First-principles data

Compound	System	Theory	Remark	Result
atomic N adsorbed on Al-terminated θ-CuAl2(001)	-	rev-vdW-DF2	-	net Bader charge on the adsorbate -2.30 e; work function change on adsorption (one adsorbate per 1.46 nm²) 0.11 eV; highest harmonic wavenumber of the adsorbate 601 cm-1
Si(nPr)Cl3 adsorbed on amorphous SiO2 with 4.1 Si-CH3 per nm²	coverage 0.69 per nm², intact	r2SCAN+rVV10	one small patch, and a learned potential made the glass	net Bader charge on the adsorbate 0.00 e; vacuum level shift on adsorption 0.46 eV
W(NtBu)2(NMe2)2 adsorbed on Ru(0001), with a quarter layer of O in hcp hollows (2×2)	coverage 0.57 per nm², intact	r2SCAN+rVV10	-	net Bader charge on the adsorbate 0.26 e; work function change on adsorption -1.51 eV
GaMe3 adsorbed on fluorinated monoclinic ZrO2(-111), with 18.0 F per nm²	coverage 0.75 per nm², intact	r2SCAN+rVV10	the surface is metastable, as it has a lower form; a bond of the surface opens	net Bader charge on the adsorbate 0.18 e; vacuum level shift on adsorption -0.73 eV
Ta(NMe2)5 adsorbed on β-Si3N4(0001) with 6.0 NH2 and 6.0 NH per nm²	coverage 0.67 per nm², intact	r2SCAN+rVV10	-	net Bader charge on the adsorbate -0.01 e; vacuum level shift on adsorption 0.14 eV
atomic C adsorbed on Si-terminated MnP-type RhSi(011) (axes b < a < c)	-	rev-vdW-DF2	-	net Bader charge on the adsorbate -1.67 e; work function change on adsorption (one adsorbate per 1.58 nm²) 0.09 eV; highest harmonic wavenumber of the adsorbate 770 cm-1
NH3 on the hydroxylated (001) facet of anatase-phase TiO2 carrying 4.7 terminal OH groups per nm²	coverage 0.78 per nm², intact	r2SCAN+rVV10	the real surface's reconstruction is left out; at best metastable, as a reacted form is lower in r2SCAN+rVV10	net Bader charge on the adsorbate 0.13 e; vacuum level shift on adsorption -0.54 eV
adsorbed MoCl5 on clean Pnma NiSi(010), with b the shortest cell edge	coverage 0.89 per nm², intact	r2SCAN+rVV10	partly dissociated, with a bond stretched by over 18%; the thin slab distorts; the surface is metastable, as it has a lower form; at best metastable, as a reacted form is lower in r2SCAN+rVV10	net Bader charge on the adsorbate -1.59 e; work function change on adsorption 0.69 eV; magnitude of the adsorbate's Hirshfeld spin moment 1.94 μB
SiH adsorbate on NbSi2(10-12), Si-terminated	-	rev-vdW-DF2	-	net Bader charge on the adsorbate -0.19 e; work function change on adsorption (one adsorbate per 1.53 nm²) -0.06 eV; highest harmonic wavenumber of the adsorbate 2095 cm-1
Al(C2H5)3Br adsorbed on an aluminum-terminated γ-TiAl(110) slab	-	rev-vdW-DF2	-	net Bader charge on the adsorbate -0.90 e; work function change on adsorption (one adsorbate per 1.37 nm²) 0.36 eV; highest harmonic wavenumber of the adsorbate 2999 cm-1
CoCp(CO)2 adsorbed on fluorinated β-Ga2O3(010), with 2.9 terminal F and 8.7 bridging F per nm²	coverage 0.73 per nm², intact	r2SCAN+rVV10	the surface is metastable, as it has a lower form; a bond of the surface opens	net Bader charge on the adsorbate 0.65 e; vacuum level shift on adsorption -1.46 eV
CHCHCC on the Al/Ir-terminated (110) surface of IrAl	-	rev-vdW-DF2	-	net Bader charge on the adsorbate -1.20 e; work function change on adsorption (one adsorbate per 1.02 nm²) -0.46 eV; highest harmonic wavenumber of the adsorbate 3037 cm-1
aniline adsorbed on fluorinated wurtzite ZnO(10-10), with 11.9 F per nm²	coverage 0.75 per nm², intact	r2SCAN+rVV10	the surface is metastable, as it has a lower form; a bond of the surface opens	net Bader charge on the adsorbate 0.18 e; vacuum level shift on adsorption -1.28 eV
SiCl adsorbate on CoSi2(111), Si-terminated	-	rev-vdW-DF2	-	net Bader charge on the adsorbate 0.12 e; work function change on adsorption (one adsorbate per 1.12 nm²) 0.06 eV; highest harmonic wavenumber of the adsorbate 519 cm-1
adsorbed NH3 on clean InP(110)	coverage 0.68 per nm², intact	r2SCAN+rVV10	-	net Bader charge on the adsorbate 0.08 e; vacuum level shift on adsorption -0.46 eV
adsorbed CH2 on clean NiAl(110)	coverage 1.08 per nm², intact	r2SCAN+rVV10	-	net Bader charge on the adsorbate -0.82 e; work function change on adsorption -0.26 eV; magnitude of the adsorbate's Hirshfeld spin moment 0.00 μB
SiCl4 on AlN(0001) where each top Al atom carries either OH (three in four) or H2O (one in four)	coverage 1.00 per nm², intact	r2SCAN+rVV10	partly dissociated, with a bond stretched by over 18%; the slab has an unscreened polarization field; the surface is metastable, as it has a lower form; a bond of the surface opens	net Bader charge on the adsorbate 0.10 e; vacuum level shift on adsorption 1.11 eV
CHCCO_ads on copper (111)	-	rev-vdW-DF2	-	net Bader charge on the adsorbate -0.63 e; work function change on adsorption (one adsorbate per 0.9 nm²) -0.24 eV; highest harmonic wavenumber of the adsorbate 2984 cm-1
CHC_ads on nickel (111)	-	rev-vdW-DF2	-	net Bader charge on the adsorbate -0.67 e; work function change on adsorption (one adsorbate per 0.85 nm²) -0.23 eV; highest harmonic wavenumber of the adsorbate 3028 cm-1
CoCp2 adsorbed on hydroxylated monoclinic HfO2(-111), with 2.3 terminal OH, 2.3 bridging OH and 2.3 H2O per nm²	coverage 0.76 per nm², intact	r2SCAN+rVV10	-	net Bader charge on the adsorbate 0.08 e; vacuum level shift on adsorption -0.49 eV; magnitude of the adsorbate's Hirshfeld spin moment 0.95 μB
cyclo[CH2CH2CH2CH2CH2CH] adsorbed on Pt(111)	-	rev-vdW-DF2	-	net Bader charge on the adsorbate 0.15 e; work function change on adsorption (one adsorbate per 1.29 nm²) -0.82 eV; highest harmonic wavenumber of the adsorbate 2971 cm-1
aniline adsorbed on bare β-Mo2N(001)	coverage 0.69 per nm², intact	r2SCAN+rVV10	the surface is metastable, as it has a lower form	net Bader charge on the adsorbate -0.84 e; work function change on adsorption -0.17 eV
PO adsorbate on Ru/Si-terminated RuSi(110) in the CsCl structure	-	rev-vdW-DF2	-	net Bader charge on the adsorbate -0.86 e; work function change on adsorption (one adsorbate per 0.97 nm²) 0.23 eV; highest harmonic wavenumber of the adsorbate 698 cm-1
CF3CO_ads on rhodium (211)	-	rev-vdW-DF2	-	net Bader charge on the adsorbate -0.58 e; work function change on adsorption (one adsorbate per 1.07 nm²) 0.42 eV; highest harmonic wavenumber of the adsorbate 1191 cm-1
Si2H6 on the bare molybdenum (110) surface	coverage 0.89 per nm², intact	r2SCAN+rVV10	partly dissociated, with a bond stretched by over 18%; at best metastable, as a reacted form is lower in r2SCAN+rVV10; some Bader basins are ill defined	net Bader charge on the adsorbate -1.10 e
MeOH adsorbed on bare θ-TaN(0001), ending in Ta	coverage 1.12 per nm², intact	r2SCAN+rVV10	the surface is metastable, as it has a lower form; at best metastable, as a reacted form is lower in r2SCAN+rVV10	net Bader charge on the adsorbate -0.03 e; work function change on adsorption -1.10 eV
XeF2 on the 2×1 reconstructed Si(100) surface terminated by one F per dimer atom	coverage 0.85 per nm², intact	r2SCAN+rVV10	at best metastable, as a reacted form is lower in r2SCAN+rVV10	net Bader charge on the adsorbate 0.01 e; vacuum level shift on adsorption -0.18 eV
adsorbed Cr(CO)6 on clean RuAl(110)	coverage 1.00 per nm², intact	r2SCAN+rVV10	at best metastable, as a reacted form is lower in r2SCAN+rVV10	net Bader charge on the adsorbate -2.77 e; work function change on adsorption 1.00 eV
SO2/C54-TiSi2(001), clean surface	coverage 0.64 per nm², intact	r2SCAN+rVV10	the thin slab distorts; the surface is metastable, as it has a lower form; at best metastable, as a reacted form is lower in r2SCAN+rVV10	net Bader charge on the adsorbate -1.51 e; work function change on adsorption 0.17 eV
AlMe2Cl adsorbed on bare tetragonal SrTiO3(001), SrO-ended	coverage 0.83 per nm², intact	r2SCAN+rVV10	the real surface's reconstruction is left out	net Bader charge on the adsorbate -0.04 e; vacuum level shift on adsorption 1.06 eV
TiN(111) with 1 ML O on the next N sites, H on 1/3 of the O, and adsorbed CF2	coverage 1.08 per nm², intact	r2SCAN+rVV10	an idealized termination; at best metastable, as a reacted form is lower in r2SCAN+rVV10	net Bader charge on the adsorbate 0.10 e; work function change on adsorption 0.50 eV
adsorbed SiBr2N(CH3)2 on the silicon-terminated (210) surface of TiSi (indexed with b < c < a)	-	rev-vdW-DF2	some starts fell apart, so it may be short-lived	net Bader charge on the adsorbate -0.70 e; work function change on adsorption (one adsorbate per 0.97 nm²) -0.30 eV; highest harmonic wavenumber of the adsorbate 3036 cm-1